Simulation summary

| Crystal | Space group | Functional | Formation energy per atom [eV atom⁻¹] |
|---|---|---|---|
| Mg6Te5Se | P31m | DFT-PBE | -0.94 |